Calculated properties

According to HSE06 on r2SCAN geometries, an In atom (bonded to 5 O; 3.40 Å from the defect) at an O vacancy holding two H (charge 0; as two H on metals; the missing O was bonded to 2 In and 1 Zn; nearest metals Zn at 1.9 Å, In at 2.2 Å, In at 2.4 Å, Zn at 3.2 Å and In at 3.4 Å) in non-crystalline In-Zn oxide of metal composition In:Zn = 5:1 (remark: such values missed their lab check, which had only other elements; a learned potential made the glass; the structure isn't a minimum in HSE06) has a ¹¹⁵In quadrupolar coupling constant C_Q of -255 MHz.

At the r2SCAN+rVV10//rev-vdW-DF2 level, I adsorbed as a single atom on CoSi(100) with Co/Si termination and 20.5 Co per nm² preadsorbed (cell cross-section 1.17 nm^2) (remark: the same calculation in rev-vdW-DF2 missed its lab check on clean surfaces; the energy of spin polarization is rev-vdW-DF2's; the slab's lower magnetic state isn't used) shows an adsorption energy, with more negative values meaning stronger binding of -3.59 eV.

According to DFT-HSE06, an N vacancy near the interface of Si3N4 on the polar faces of Al0.25Ga0.75N (0.8 Å into the Al0.25Ga0.75N from interface 2, the N face, (000-1), of Al0.25Ga0.75N against Si3N4, total charge +1, reaction: the N vacancy + H2 → 2 H on its cations) (remark: one path at one site in one model; the start was held apart, and is no minimum; the H2 is bound to the site; the path dips below its end; not checked against measurements) has an energy change of the reaction (products minus reactants) of -1.29 eV.

At the TASK level, a vacancy on the Ga site near the interface of SiO₂ on both polar surfaces of Al₀.₂₅Ga₀.₇₅N (0.8 Å into the Al0.25Ga0.75N from interface 1, the metal face, (0001), of Al0.25Ga0.75N against SiO2, at a site bonded to 3 N + 1 O) (remark: one site in one model; shallow levels aren't counted; the defect moves or rebonds away from this site; includes a wider rearrangement of the stack) shows an equilibrium charge state with EF = E_VBM of Al₀.₂₅Ga₀.₇₅N of 3 e and a stable charge state at the CBM of Al₀.₂₅Ga₀.₇₅N of -3 e.

At the r2SCAN+rVV10 level, the etch step (*Ge)GeH3 + H2O(g) → *GeH + GeH3(OH)(g) (H2O breaking the last Ge-Ge back bond) on Ge(111) with a single hydrogen atom chemisorbed on each first-layer germanium atom (supercell cross-section 1.25 nm²) shows a Ge–H distance of the newly created bond at the product geometry of 1.54 Å.

According to LAK on r2SCAN geometries, an O atom (bonded to 1 In and 2 Zn; 3.41 Å from the defect) at interstitial H (charge -1; as a hydroxyl; nearest metals Zn at 2.6 Å, Zn at 2.6 Å, Zn at 2.6 Å, Ga at 2.7 Å and Zn at 2.7 Å) in amorphous oxide with a metal composition of In:Ga:Zn = 1:3:6 (remark: such values missed their lab check; a learned potential made the glass; metals trap two of the electrons, and in HSE06 such forms are almost never as stable as charge +1; includes a lasting rearrangement of the glass) has a ¹⁷O C_Q of -1.67 MHz.

According to G0W0@ωB97X-D3(BJ)//ωB97X-D3(BJ), gaseous NiH(iPr-amd) (name: (N,N'-diisopropylacetamidinato)hydridonickel) (remark: not checked against measurements) has a BE of occupied level 37 (levels counted from the highest, degeneracies grouped) of 15.3 eV, a BE of occupied level 38 (levels counted from the highest, degeneracies grouped) of 15.4 eV, a BE of occupied level 39 (levels counted from the highest, degeneracies grouped) of 15.5 eV, a BE of occupied level 40 (levels counted from the highest, degeneracies grouped) of 16.3 eV, a BE of occupied level 41 (levels counted from the highest, degeneracies grouped) of 16.8 eV and a BE of occupied level 42 (levels counted from the highest, degeneracies grouped) of 17.5 eV.

According to DFT-r2SCAN, F diffusion along the coincidence interface of Rh(111) with bcc Ta(110) (matched at 6:5 surface cells, rotated by 19.5°, Ta strained by -0.4% and -2.4%) (remark: this method missed its lab check; an idealized interface; the defect probably lies lower away from the interface) has a relative stability of the F interstitial (energy above the lowest-energy F state there) of 0.58 eV.